First-principles data

compound  space group  case  theory  volume [Å³/atom]
GaZnLiRh  P1̄  superlattice with a 2 + 2 repeat  PET-OMAD-S (machine-learned potential)  13.6
Y4PdAuPb2  Pm  1 + 1 superlattice  PET-OMAD-S (machine-learned potential)  25.2
AgCuAuS₂  P4/mmm  superlattice with a 1 + 1 repeat  r²SCAN  19.2
Ga₂Pt₄VZr  P6̄m2  superlattice with a 1 + 1 repeat  PBEsol  16.1